According to r2SCAN+rVV10, an InCdNaSb2(201) slab [P2/m, no. 10] has a surface formation energy of 0.39 J m⁻².